formula & space group & functional & heat of formation [eV per atom] \\
\hline
BaSr$_{3}$S$_{6}$ & Imm2, No. 44 & PBEsol+D3(BJ) & -1.98 \\